DFT results

Task: estimate the r²SCAN result for YRh2Zn3 (space group No. 191).
Answer: calculated energy band gap 0.00 eV

Q: What does HSE give for TiNF (space group No. 109)?
A: The calculated energy band gap is 3.03 eV.